Calculations on a magnesium atom occupying a silicon lattice site complexed with a magnesium atom occupying a silicon lattice site (Mg_Si–Mg_Si) in 4H-SiC (4H polytype, charge -1, spin 3/2, on the hexagonal site of Si and the quasi-cubic site of Si, about C1 symmetry, nucleus: C with 3 Si at 1.82 to 1.84 Å and 1 Mg at 2.09 Å, 3.24 Å from the atom with the most spin) with HSE06 yield a principal ¹³C hyperfine value (smallest in size) of 4.71 MHz, a principal ¹³C hyperfine value (middle in size) of 5.83 MHz, a principal ¹³C hyperfine value (largest in size) of 16.3 MHz and a core-polarization part of the isotropic ¹³C hyperfine coupling of -4.58 MHz. Calculations on sulfur at a substitutional site complexed with sulfur at a substitutional site (S_C–S_C) in diamond (C) (charge -1, spin 1/2, about Cs symmetry, nucleus: C with 2 C at 1.48 Å and 2 S at 1.66 to 1.92 Å, 1.66 Å from the atom with the most spin, mean of 2 alike) with HSE06 yield a principal ¹³C hyperfine value (smallest in size) of 10.8 MHz, a principal ¹³C hyperfine value (middle in size) of 11.1 MHz, a principal ¹³C hyperfine value (largest in size) of 44.9 MHz and a core-polarization part of the isotropic ¹³C hyperfine coupling of -12.3 MHz.